First-principles data

r2SCAN+SOC run on HfPd6In (space group P4/mmm) finished: density of states within about 0.4 eV of the Fermi energy = 0.385 states/eV per atom